First-principles data

| formula | symmetry | system | theory | remark | result |
|---|---|---|---|---|---|
| aqueous reaction of water with the SiGe model cluster GeH$_{2}$(SiH$_{3}$)-SiH$_{3}$ that breaks the Ge–Si bond | - | extra explicit H2O: 3, medium: pure water, mechanism: direct with no adduct | ωB97M-V/SMD//B3LYP-D4 | this method missed its lab check | electronic energy of the reactant complex relative to the isolated reactants -18.5 kJ/mol; electronic energy of the first transition state relative to the separated reactants (Ge-O forms and Ge-Si breaks) 159.7 kJ/mol; ΔE$_{elec}$(separated reactants → IM, bond cleaved, new group on the centre) 148.0 kJ/mol; second-step (2 H transfers) transition-state electronic energy relative to the reactants at infinite separation 160.4 kJ/mol; ΔE$_{elec}$ of the product complex vs. separated reactants -7.9 kJ/mol |
| aluminum- and yttrium-doped Pca2_1 Hf$_{0.5}$Zr$_{0.5}$O$_{2}$ with the two dopants on 3.12% and 3.12% of the cation sites respectively and 1.56% of the O sites vacant for charge compensation | - | zero external stress, one special quasi-random Hf$_{15}$Zr$_{15}$AlYO$_{63}$ cell, domain-wall-free switching with interchange of the spacer and polar layers | r2SCAN | not checked against measurements; another path to the same state is lower | energy barrier for polarization reversal 65.5 meV per formula unit |
| methylated a-SiO$_{2}$ slab modeling SiOCH, bearing 2.8 Si-CH$_{3}$ groups and 1.4 OH groups per nm² | - | reaction OH* + phenol → OPh* + H2O, 1.45 nm² periodic slab model | ωB97M-V//r²SCAN+rVV10 | not checked against measurements; one patch of a glass that a learned potential made; the slab may have a lower form | reaction energy to the adsorbed products, relative to the separated reactants -0.67 eV; energy of the separated products relative to the separated reactants -0.38 eV; desorption energy E$_{des}$ of the gas-phase product 0.29 eV |
| dissociative electron capture by gaseous GeOBr$_{2}$ to give GeBr$_{2}$ + O⁻ | - | - | r²SCAN-D4//ωB97X-D3(BJ) | not checked against measurements | thermochemical reaction threshold ΔE(0 K) 2.03 eV |
| YRe4Si2 | P42/mnm | r2SCAN structure | HSE06 | - | Fermi velocity averaged over the Fermi surface 4.88 ×10⁵ m/s |
| Si–O bond cleavage in Si(OH)$_{3}$-OSi(OH)$_{3}$ (a cluster model of SiO$_{2}$) by F⁻ in aqueous solution | - | associative pathway, 4 additional explicit waters, etchant concentration 1 mol/L | ωB97M-V/SMD//B3LYP-D4 | this method missed its lab check | relative Gibbs energy of the pre-reactive complex (25 °C, separated reactants as zero) -9.6 kJ/mol; G(TS1) − G(separated reactants) for Si–F formation at 25 °C 18.3 kJ/mol; relative Gibbs energy of the intermediate adduct (25 °C, separated reactants taken as zero) 2.9 kJ/mol; ΔG‡(TS2) with respect to the separated reactants for Si–O bond scission at 25 °C 45.9 kJ/mol; ΔG of the product complex vs. separated reactants (25 °C) 18.4 kJ/mol |
| monoclinic HfO$_{2}$ | - | interstitial N atom ($\mathrm{N_{i}}$), total magnetization (μB): 1 for q = +2, 0 for q = +1 | HISS | other motions may carry the capture; such barriers missed their lab check, and real ones can be far lower | E$_{b}$ (Marcus), electron capture, q = +2 0.42 eV |
| dissociative ionization of gaseous InI by electron impact to give In + I⁺ + 2 e⁻ | - | - | PBE0-D3(BJ)//ωB97X-D3(BJ) | not checked against measurements | thermochemical reaction threshold ΔE(0 K) 13.60 eV |
| amorphous InGaZnO4 of low density (5.53 g/cm³) | - | In atom (with a share of the trapped electrons; neighbours O at 2.16, 2.18, 2.18 and 2.34 Å; nearest metal Zn at 2.57 Å; 2.91 Å from the defect) at interstitial H (charge -1; as a hydroxyl; nearest metals Ga at 2.4 Å, Zn at 2.5 Å, Ga at 2.7 Å, In at 2.9 Å and Zn at 3.0 Å) | r2SCAN | a learned potential made the glass; metals trap two of the electrons, and in HSE06 such forms are almost never as stable as charge +1; includes a lasting rearrangement of the glass | additional s electron count in the atom's sphere compared with its defect-free value 0.18 |
| gas-phase EI fragmentation pathway GeOI + e⁻ → GeI + O⁺ + 2e⁻ | - | - | r²SCAN-D4//ωB97X-D3(BJ) | not checked against measurements | thermochemical reaction threshold ΔE(0 K) 18.07 eV |
| O(2×2)/Ru(0001) surface with hcp-site O at 1/4 ML coverage | - | N atom (bonded to H and 2 Si) of intact adsorbed SiMe3(NHSiMe3), 0.99 nm⁻² coverage | RPBE ΔSCF on r²SCAN+rVV10 geometries | not checked against measurements | core-level N 1s binding-energy shift (relative to N bonded to H and 2 Si in gaseous SiMe3(NHSiMe3), after adding the adsorbate-free surface's work function) -0.46 eV |
| an In dangling bond (backed by two P and one O) near the interface of Al2O3 on In-terminated InP(001) | - | 0.3 Å into the InP from interface 2, the lower cation-terminated (001) face of InP against Al2O3, Fermi level at the VBM of InP, against H2 molecules | HISS | one site in one model; the defect moves or rebonds away from this site; not checked against measurements | formation energy in charge state +1, referenced to the H-passivated site -1.40 eV |
| amorphous Si2N2O | - | reaction Si-O + HF → Si-F + H-O of one molecule with one Si-O bond, at one 1.62 Å bond picked for a low transition state, with the attacked Si bonded to 2 O and 2 N, and the leaving O to 2 Si at an angle of 94° to the bond, in the product | r²SCAN+rVV10 | a learned potential made the glass; other bonds change too; the molecule splits at another bond first; the attacked bond doesn't fully break | net atomic charge on the attacked Si (Bader) 3.16 e; Bader charge on the leaving O atom -1.46 e; atoms-in-molecules (AIM) net charge of the molecule's fluorine -0.89 e; net Bader charge on the transferring H 0.66 e |
| aluminum at the coincidence-lattice interface of molybdenum (110) with the titanium-terminated (111) face of TiN | - | site of lowest segregation energy, one solute atom per 0.98 nm², near-coincidence match of 14:13 surface cells, in-plane rotation 0.8°, misfit accommodated by straining TiN 0.2% and -2.7% | r2SCAN | an idealized interface, with no sites tried inside the TiN | distance from the Al solute to the nearest Mo atom 2.70 angstrom; distance from the Al solute to the nearest Ti atom 2.75 angstrom; distance from the Al solute to the nearest N atom 3.57 angstrom; q$_{Bader}$ of the Al solute 0.53 e; Hirshfeld-partitioned magnetic moment of solute Al 0.00 μ_B; Voronoi volume of the Al solute 16.3 Å^3 |
| amorphous Ta$_{2}$O$_{5}$ with 4.7×10¹⁴ OH/cm² | - | HfCl4 adsorbed on a full inhibitor layer of butanethiol (bound by BuSH + OH* → C4H9S* + H2O; 3.1 per nm²), 1.27 nm² supercell, gas pressure 10 Pa | transition-state theory on optB88-vdW//r²SCAN+rVV10 | not checked against measurements; one patch of a glass that a learned potential made; the slab has a lower form; with estimated vibrations | log10 of the equilibrium fractional coverage of the molecular (non-dissociated) precursor state at 250 °C, ignoring its reactions -0.2 |
| reactant complex of the gas-phase protolysis Cu(iPr-amd) + N2H4 → Cu(NH2NH) + HiPr-amd | - | singlet; HiPr-amd: N,N'-diisopropylacetamidine, iPr-amd: N,N'-diisopropylacetamidinate | r²SCAN-D4//ωB97X-D3(BJ) | not checked against measurements | relative enthalpy ΔH at 298 K (isolated reactants taken as zero) -150.5 kJ/mol |